| compound | space group | method | result |
|---|---|---|---|
| Sr2RhO4 | I4/mmm, No. 139 | DFT (r2SCAN) | lightness in the CIE L*a*b* color space 52; colour parameter a* -4; CIELAB yellow-blue coordinate b* 5; C* (CIELAB color) 6 |
| Ti8Ni3Ag | P4/mmm, No. 123 | DFT (r2SCAN) | formation energy per atom -0.22 eV per atom |